Calculated properties

At the DFT-PBEsol level, LiMgLa2Ir2Si4 (C222, no. 21) shows a formation energy of -0.74 eV atom⁻¹. According to SCAN, the lead cadmium tin telluride Pb5CdSn2Te8 (Cm, no. 8) (remark: doubtful: it includes the strain energy of another functional's geometry) has a formation energy of -0.34 eV atom⁻¹. According to DFT-PBEsol, the Ta-Zr-W compound TaZr4W5 (P4/mmm, no. 123) has a formation energy of 0.18 eV atom⁻¹. At the hybrid DFT (HSE06) level, Cs3TcO4 (I-42m) shows a formation energy of -1.57 eV atom⁻¹. At the SevenNet-0 (machine-learned potential) level, the Co-Cu-Sn compound Co2Cu7Sn3 (P3m1, no. 156) shows a formation energy of 0.06 eV atom⁻¹. At the PET-OMat-S (machine-learned potential) level, Pd4Co5 (I4/mmm) shows a formation energy of 0.02 eV atom⁻¹. According to RPA@PBEsol, the Sc-Pd-Ag compound Sc2PdAg (Fm-3m, no. 225) (remark: doubtful: it includes the strain energy of another functional's geometry) has a formation energy of -0.59 eV atom⁻¹. At the DFT-PBEsol level, Nb2Ru2GeSi (Pmc2_1, no. 26) shows a formation energy of -0.59 eV atom⁻¹. At the DFT (r2SCAN) level, Au2ZnSiS4 (Pc) shows a formation energy of -0.50 eV atom⁻¹. According to SCAN, the gold antimonide AuSb4 (I4_1/a, no. 88) (remark: doubtful: it includes the strain energy of another functional's geometry) has a formation energy of 0.13 eV atom⁻¹. At the hybrid DFT (HSE06) level, Mg2HfZrSb4 (P2/m) (remark: doubtful: it includes the strain energy of another functional's geometry) shows a formation energy of -0.49 eV atom⁻¹. At the rMS-RPBEl level, the Ca-Mg-Pd-Ga compound Ca2MgPd4Ga3 (P-4m2, no. 115) (remark: doubtful: it includes the strain energy of another functional's geometry) shows a formation energy of -0.73 eV atom⁻¹. At the SCAN+rVV10 level, the Hf-Pt compound Hf8Pt (I4/mmm, no. 139) (remark: doubtful: it includes the strain energy of another functional's geometry) shows a formation energy of -0.18 eV atom⁻¹. At the OFR2 level, the palladium manganese antimonide Pd5Mn2Sb (I4/mmm, no. 139) (remark: not the ground state; doubtful: it includes the strain energy of another functional's geometry) shows a formation energy of -0.31 eV atom⁻¹. At the PET-MAD-S 1.6 (machine-learned potential) level, the Y-Sc-Al compound YScAl6 (P4/mmm, no. 123) shows a formation energy of -0.45 eV atom⁻¹. At the DFT-PBEsol level, the zinc tantalum niobium antimonide ZnTaNbSb3 (I2_12_12_1, no. 24) shows a formation energy of -0.21 eV atom⁻¹.